Computed values

formula & space group & functional & result \\
\hline
trigonal La2CF2 & P-3m1 & r²SCAN & gap slope with pressure -15.9 meV/GPa; calculated gap slope with log volume 1.60 eV; calculated least direct gap slope with log volume 1.60 eV; hydrostatic bulk modulus 101 GPa \\
monoclinic Ta2CoZn2O8 & C2/c & r2SCAN+U & gap slope with pressure -18.3 meV/GPa; calculated gap slope with log volume 2.75 eV; calculated least direct gap slope with log volume 2.40 eV; log moment slope with log volume -0.02; hydrostatic bulk modulus 150 GPa \\
CsCrF4 & P-62m & r2SCAN+U & gap slope with pressure 3.3 meV/GPa; calculated gap slope with log volume -0.10 eV; calculated least direct gap slope with log volume -0.10 eV; log moment slope with log volume 0.03; hydrostatic bulk modulus 32.1 GPa \\
monoclinic Y2BaSi3O10 & P21/m & r²SCAN & gap slope with pressure 56.2 meV/GPa; calculated gap slope with log volume -5.48 eV; calculated least direct gap slope with log volume -5.43 eV; hydrostatic bulk modulus 97.6 GPa \\